First-principles data

* Ge₂PdSi₃W₃ (No. 42): PET-MAD-S 1.6 (machine-learned potential) (remark: doubtful: the cell and its end members may not have kept one structure) energy of mixing from WGeSi and WPdSi in the I4mm structure 102.6 meV/atom